Calculated properties

antiperovskite Ca3SbN, temperature: 300 by Boltzmann equation in PET-MAD, on a structure that the potential relaxed and DFT didn't -> wave-like tunneling fraction of κ_L at room temperature from the Boltzmann transport equation with a machine learning potential 5.13 %, 4-phonon scattering normalised by total scattering for heat-transporting modes at room temperature (phonon Boltzmann equation, MLFF) 11.5 %, Λ at κ_cum/κ_L = 0.5 (MLP-based phonon BTE, 300 K) 10.7 nm, κ_lat (a axis, 300 K, MLIP-BTE) 6.56 W/mK, κ_L along b at room temperature (BTE, MLIP) 6.56 W/mK, κ_ph ∥ c (300 K, BTE, ML potential) 6.56 W/mK